Task: estimate the PET-OMat-S (machine-learned potential) result for trigonal W4CoRhAl6 (space group P-3m1).
Answer: elastic constant C44 110.8 GPa, Poisson's ratio (Hill average) 0.231, longitudinal speed of sound in a polycrystal 5.822 km/s, transverse speed of sound in a polycrystal 3.442 km/s and elastic Debye temperature 468.5 K